Calculated properties

1. amorphous SiO2 with 4.1 OH per nm², band of the C-C stretch of CH2 bonded to C and Si (mixed with the C-C stretch of CH3 bonded to C; rock of CH3 bonded to C; one mode per cell) at the reacting site after the step O-H* + O-Si(nPr)Cl2* → (O)2Si(nPr)Cl* + HCl (earlier: Si(nPr)Cl3 binds at O-H and loses Cl as HCl), 1.5 nm² cell: DFT (PBEsol) (remark: such values missed their lab check in r2SCAN+rVV10; one small patch, and a learned potential made the glass; the product may have lower forms) harmonic frequency 895 cm-1
2. otherwise H-covered Si(110), band of the bend of SiH bonded to three Si (the higher in wavenumber of 2 such; 2 modes per cell) at the reacting site after the step Ge2H6(g) → GeH3* + GeH3* (at two bonded surface atoms (bare Si and bare Ge)), 1.3 nm² cell: DFT (PBEsol) (remark: the product may have lower forms) intensity-weighted average harmonic wavenumber 608 cm-1
3. wurtzite gallium nitride [P6₃mc, no. 186], (P_N + Ca_Ga) complex, charge 0, C3v symmetry, local vibrational mode: the 2nd highest of 2, mainly a stretch of Ca-P, in a phonon gap: RPBE at r2SCAN's lattice (remark: its lab check passed, but had no case like this) harmonic vibrational frequency 388 cm-1
4. InGaZnO₄ (amorphous, surface OH: 6.9 nm⁻²), band of the Ga-O stretch of O bonded to Ga and Si (mixed with the antisymmetric Si-O stretch of O bonded to Ga and Si; the higher in wavenumber of 2 such; one mode per cell) at the reacting site after the step O-H* + O-SiMe2(NMe2)* → (O)2SiMe2* + HNMe2 (earlier: SiMe2(NMe2)2 binds at O-H and loses NMe2 as HNMe2), 1.2 nm² cell: DFT (PBEsol) (remark: such values missed their lab check in r2SCAN+rVV10; one small patch, and a learned potential made the glass; the product may have lower forms) harmonic frequency 552 cm-1
5. bare Ru(0001) surface, band of the symmetric Ru-C stretch of CH bonded to two C and Ru (2 modes per cell) at the reacting site after the step RuCp2 → Ru(C5H5)* + C5H5*, 1.0 nm² cell: rev-vdW-DF2 (remark: such values missed their lab check in r2SCAN+rVV10; the product may have lower forms) intensity-weighted average harmonic wavenumber 303 cm-1
6. adsorbate-free (0001) surface of the α polymorph of Al₂O₃, band of the antisymmetric Al-O stretch of O bonded to three Al and Hf (mixed with the symmetric Hf-O stretch of O bonded to three Al and Hf; Al-O stretch of O bonded to three Al and Hf; the higher in wavenumber of 2 such; one mode per cell) at the reacting site before the step HfCl3* → HfCl2* + Cl* (earlier: HfCl4 dissociates at its bond to Cl), 1.4 nm² cell: r2SCAN+rVV10 (remark: such values missed their lab check in r2SCAN+rVV10; other bonds also changed, which the equation doesn't show) harmonic frequency 800 cm-1
7. clean Si₀.₅Ge₀.₅(001)-(2×1) surface, band of the twist of SiH2 bonded to two Si (mixed with the wag of SiH2 bonded to two Si; rock of SiH3 bonded to Si; one mode per cell) at the reacting site after the step Si2H6(g) → Si2H5* + H* (at the two atoms of one dimer (bare Si and bare Si)), 2.5 nm² cell: r2SCAN+rVV10 (remark: the product may have lower forms) harmonic frequency 678 cm-1, harmonic frequency with H replaced by D 497 cm-1
8. O/W(110) (2×1), 0.5 ML in threefold hollow sites, band of the Hf-Cl stretch of Cl bonded to Hf and W (mixed with the W-O stretch of O bonded to Hf and two W; one mode per cell) at the reacting site after the step HfCl4 → HfCl3* + Cl*, 1.1 nm² cell: rev-vdW-DF2 (remark: such values missed their lab check in r2SCAN+rVV10; the product may have lower forms) harmonic frequency 300 cm-1
9. bare Mo(110) surface, band of the C-O stretch of O bonded to C and two Mo (the lower in wavenumber of 2 such; one mode per cell) at the reacting site after the step CoCp(CO)2 → Co(C5H5)(CO)* + CO*, 1.1 nm² cell: rev-vdW-DF2 (remark: such values missed their lab check in r2SCAN+rVV10; the product may have lower forms) harmonic frequency 1081 cm-1
10. 3C-SiC [F-43m], P on Si's site next to interstitial H, 3C polytype, charge 0, C3v symmetry, local vibrational mode: the highest of 4 found about its light atoms, 2-fold degenerate: PBEsol at r2SCAN's lattice (remark: the defect has a further local mode, which wasn't calculated) harmonic vibrational frequency 1417 cm-1
11. sphalerite-type cadmium telluride, (Hᵢ + In_Cd) complex, charge 0, C3v symmetry, local vibrational mode: the 2nd highest of 3, a bend or wag of H across its bond to In, 2-fold degenerate: HSE06 at r2SCAN's lattice harmonic wavenumber for a supercell of 64 lattice sites with single-k-point sampling 571 cm-1
12. A-lanthana, (Si_La + Si_La) complex, charge 0, C1 but nearly Cs symmetry, local vibrational mode: the 2nd highest of 6, mainly a stretch of O-Si: DFT (r2SCAN) (remark: its lab check passed, but had no case like this) harmonic vibrational frequency 827 cm-1, ω_harm (both defect Si atoms as ³⁰Si instead of ²⁸Si) 820 cm-1, ω_harm (¹⁶O→¹⁸O, one O at 1.65 Å from defect Si) 800 cm-1
13. HfO₂ (hafnia) [Pca2₁, no. 29], (Hᵢ + Ta_Hf) complex, charge -3, C1 symmetry, local vibrational mode: the 2nd highest of 3: PBEsol at r2SCAN's lattice harmonic vibrational frequency 1256 cm-1
14. 2H-WSe2 [P63/mmc], vacancy of Se next to interstitial H, 2H polytype, at the measured lattice, charge 0, Cs symmetry, local vibrational mode: the 3rd highest of 3, a bend or wag of H across its bonds to W and W: RPBE harmonic vibrational frequency 339 cm-1
15. Ge(100)-(2×1):H,OH (one of each per dimer, OH at the same end of every dimer in a row), band of the Ge-O stretch of O bonded to Ge and Hf (mixed with the Hf-O stretch of O bonded to Ge and Hf; the lower in wavenumber of 2 such; one mode per cell) at the reacting site after the step O-H* + Hf(NMe2)4 → O-Hf(NMe2)3* + HNMe2, 1.3 nm² cell: r2SCAN+rVV10 (remark: the product may have lower forms) harmonic frequency 335 cm-1, harmonic frequency with H replaced by D 333 cm-1
16. β-Si3N4(0001) with 6.0 NH2 and 6.0 NH per nm², band of the symmetric N-H stretch of weakly hydrogen-bonded NH2 bonded to Si (2 modes per cell) at the reacting site after the step N-H* + HfBr4 → N-HfBr3* + HBr, 1.5 nm² cell: r2SCAN+rVV10 (remark: such values missed their lab check in r2SCAN+rVV10; the product may have lower forms) intensity-weighted average harmonic wavenumber 3473 cm-1, harmonic frequency with H replaced by D 2517 cm-1